Computed values

According to DFT-PBEsol, a (1 0 0) slab of KAg2SbTe4 [I-42m, tetragonal] (14.6 Å thin film) has an E_vac − E_VBM of 4.12 eV.

According to r2SCAN+D4, the (001) surface of Ga2Al2SiO8 [C2/m] (7.5 Å film) has an E_vac − E_VBM of 6.86 eV.

According to DFT-PBEsol, a (11-20) slab of ordered AlP0.5As0.5 [R3m, rhombohedral] (5.9 Å thin film) has an E_vac − E_VBM of 5.46 eV.

At the DFT-PBEsol level, a (110) slab of SiO2 (~11 Å thick, outermost O replaced by S) shows an E_vac − E_VBM of 7.07 eV.

At the PBE+D3(BJ) level, a sheet of Bi2Sb2SeTe5 [Cm] (1 layer) (remark: doubtful) shows an E_vac − E_VBM of 5.06 eV.

According to DFT (LDA), a sheet of Mo4S6TeSe (remark: doubtful) has an E_vac − E_VBM of 6.03 eV.

According to hybrid DFT (HSE06), a (11-20) slab of YInTeSe [R3m, rhombohedral] (8.4 Å thin film) has an E_vac − E_VBM of 4.30 eV.

At the DFT (LDA) level, a 2D sheet of Bi2Te3 [R-3m, rhombohedral] (2L) shows an E_vac − E_VBM of 5.20 eV. Experiment gives Bi2Te3 (R-3m) an ionisation energy of 5.3 eV (photoemission threshold).

At the hybrid DFT (HSE06) level, a neutral S-on-W antisite in a sheet of WS2 (36-atom cell) shows an E_vac − E_VBM of 5.59 eV.

At the PBEsol+D3 level, the (010) surface of CaPbF4 [P21/m] (5.6 Å film) shows an E_vac − E_VBM of 6.18 eV.

According to WC, a (11-20) slab of CuPt-ordered InAs0.5Sb0.5 (6.7 Å thin film) has an E_vac − E_VBM of 4.68 eV.

According to DFT-PBEsol, a (10-10) slab of B4 MgO (8.6 Å thin film) has an E_vac − E_VBM of 5.50 eV. Measurements on MgO (Fm-3m) find an ionisation energy of 6.7 eV (MIES).